Within r²SCAN + Boltzmann transport with a constant mean free path, orthorhombic La3Rh4Ge4 (space group Immm) (r²SCAN geometry, a < b < c setting) (remark: not checked against measurements) is found to have a transverse orbital magnetoresistance Δρ/ρ at Bλ = 100 T nm (averaged over three axes) of 2.4 %, a transverse orbital magnetoresistance Δρ/ρ at Bλ = 1000 T nm (averaged over three axes) of 63 %, a longitudinal orbital magnetoresistance Δρ/ρ at Bℓ = 100 T nm, averaged over three axes of 0.55 % and a longitudinal orbital magnetoresistance Δρ/ρ at Bℓ = 1000 T nm, averaged over three axes of 10 %.